{"formula": "VMo3Ga2C2", "sg": "P3m1, No. 156", "xc": "SCAN", "N(E) within ~0.4 eV of E_F [states/eV per atom]": 0.568}
{"formula": "ZrNiGe", "sg": "Pnma, No. 62", "xc": "PBEsol", "cell volume per atom [Å^3/atom]": 15.2}
{"formula": "Sc2FePt", "sg": "Fm-3m, No. 225", "case": "V_Fe^{0} center, 32-atom supercell", "xc": "PBEsol", "remark": "doubtful", "total spin moment per cell [μB]": 2.099}
{"formula": "ZrAg5", "sg": "C2/m", "case": "Au substituting for Ag (next to 12 Ag), 1 in 30", "xc": "r²SCAN", "substitutional energy [eV]": -0.16}
{"formula": "Ca8PdAu5", "sg": "I-4, No. 82", "case": "N_i^{0} center, relative to the pure elements, supercell of 28 atoms", "xc": "r²SCAN", "defect formation enthalpy ΔH_f [eV]": -0.72}
{"formula": "Ca4PdIn", "sg": "C2/c", "case": "(001) surface, 11.2 Å film", "xc": "HSE06", "remark": "doubtful: it includes the strain energy of another functional's geometry", "surface energy per unit area [J/m^2]": 0.65}
{"formula": "VAl2B2O7", "sg": "R32, No. 155", "case": "W_V center, on 1 of 4 sublattice sites", "xc": "TASK", "total spin moment per cell [μB]": 11, "largest on-site spin moment [μB]": 2.747}
{"formula": "Mn2Co21B6", "sg": "Fm-3m, No. 225", "case": "Cu_Co center (3-fold site), on 1 of 21 sublattice sites", "xc": "r²SCAN", "lattice constant a [Å]": 10.44, "mean dopant–neighbour distance over the 3 closest atoms [Å]": 2.130, "relative change in volume per atom [%]": 0.864}